{"compound": "aqueous oxidation of the Ge-Ge bond of GeH3-GeH3 (a cluster model of germanium) by H2O2 with HCl", "system": "+3 explicit H2O, [preassociated etchant] = 1 M, one-step oxidation", "method": "B3LYP-D4/C-PCM", "remark": "this method missed its lab check; ωB97M-V's barriers for Ge and SiGe are far above those from measured etch rates", "Gibbs free energy increase at 25 °C between the two points that define the ωB97M-V barrier [kJ mol⁻¹]": 126.4}